Computed values

Compound & Space group & System & Theory & Remark & Result \\
\hline
ZrCdGa2 & P4/mmm & - & PBEsol & - & V/N 17.8 Å³ per atom \\
Cd2AlBiO6 & R3, No. 146 & - & HSE06 & - & calculated direct gap E_g,dir 2.385 eV \\
AgAlSiO4 & I-4, No. 82 & - & PBEsol & - & ΔH_f -2.30 eV per atom \\
YMo5 & P4/mmm & - & r2SCAN & - & DOS within ~0.2 eV of E_F 0.764 states/eV per atom; unscreened plasma energy averaged over polarisation directions 5.553 eV; intraband plasma frequency ω_p (E ∥ ab) 6.189 eV; Drude plasma energy ħω_p along the c axis 3.987 eV; direction-averaged ρλ 9.119 10⁻¹⁶ Ω m²; basal-plane resistivity scaling figure of merit (ρ_0λ) 7.200 10⁻¹⁶ Ω m² \\
BaIrRhO6 & P312, No. 149 & +1% axial strain in the [0001] direction & HISS+SOC & doubtful & calculated direct gap E_g,dir 0.525 eV \\
GaSeBr & P21/m & on the lattice of GaSeCl & rVV10 & without LO-TO splitting & ω_max(Γ) 313 cm^-1 \\
SnGe2Si2 & R3m, No. 160 & - & PET-OMAD-S (machine-learned potential) & - & V/N 23.8 Å³ per atom \\
InAl4BAs6 & P3m1, No. 156 & - & SevenNet-0 (machine-learned potential) & - & VRH shear modulus G 29.01 GPa; E_VRH 75.83 GPa; second-order elastic constant C11 108.3 GPa; second-order elastic constant C12 47.00 GPa; second-order elastic constant C13 39.78 GPa; second-order elastic constant C33 119.5 GPa \\
Ga5P3Sb2 & Imm2 & - & PET-OMAD-S (machine-learned potential) & - & θ_D from the mean sound velocity 311.8 K \\
Sc3InO6 & R-3, No. 148 & - & PBEsol & - & static dielectric constant κ 15.0 \\
SnGeO4 & I-4m2 & -0.8% biaxial strain in the (001) plane & r2SCAN & - & V/N 12.0 Å³ per atom \\
Sr2AgGa & P4/mmm, No. 123 & - & LDA & - & calculated energy band gap 0.00 eV \\
Al3BN2As2 & Cm & - & PBEsol & without LO-TO splitting & ω_max(Γ) 795 cm^-1 \\
Ga4AlP2As3 & R3m, No. 160 & ε_biax = +3% in the (0001) plane, all other strains zero & PBEsol & - & total energy per atom referenced to zero strain 21.51 meV per atom; mean in-plane stress σ_∥ (positive = tensile) 4.945 GPa \\
ZnHfO3 & R-3 & - & HSE06+BSE & - & binding energy E_bind of the lowest momentum-direct exciton 0.573 eV; first bright exciton energy E_X 5.488 eV; refractive index at 589 nm including excitonic effects 2.090 \\
KCaBr3 & Cmcm, No. 63 & ε_biax = -2.25% in the (001) plane, all other strains zero & PBEsol & - & total energy per atom referenced to zero strain 4.739 meV per atom; mean in-plane stress σ_∥ (positive = tensile) -1.144 GPa \\
SrAl2C2 & P-3m1, No. 164 & (0001) in-plane biaxial strain of +1% & r2SCAN & - & total energy per atom referenced to zero strain 2.559 meV per atom; mean in-plane stress σ_∥ (positive = tensile) 2.905 GPa \\
Sr2AuZn & R3m, No. 160 & - & HSEsol & - & wavenumber of the lowest-lying optical phonon at the Brillouin zone centre (negative if imaginary) 70.14 cm^-1 \\
IrNiGe2 & Pmc21, No. 26 & - & PBEsol & - & calculated energy band gap 0.00 eV \\
GaIn4P2As3 & Imm2, No. 44 & ε_biax = +3% in the (001) plane, all other strains zero & r2SCAN & - & nearest-neighbor distance averaged over all atoms 2.602 angstrom; minimum distance from Ga to its nearest neighbors 2.501 angstrom; distance from gallium to the furthest atom in its first coordination sphere 2.548 angstrom \\
AlB2N3 & P3m1 & at 3 GPa & PBEsol on HSE06 bands + SOC & - & electron mobility averaged over all directions at room temperature 361.1 cm²/(V s); μ_e,ab (300 K) 304.0 cm²/(V s); 300 K electron mobility along the crystallographic c-axis 475.4 cm²/(V s); isotropically averaged hole mobility (T = 300 K) 40.30 cm²/(V s); hole mobility perpendicular to the c axis at room temperature 56.07 cm²/(V s); hole mobility μ_h along [001] at room temperature 8.753 cm²/(V s) \\
InAl3P2As2 & R3m, No. 160 & (0001) in-plane biaxial strain of +1% & GFN1-xTB (tight binding) & - & V/N 23.0 Å³ per atom \\
MoO3 & Pbcm, No. 57 & - & HISS & - & maximum phonon frequency at Γ (simulation cell) 1095 cm^-1 \\
LiZnAsO4 & I-4, No. 82 & fixed LiZnPO4 cell & HSE06 & - & calculated energy band gap 5.41 eV \\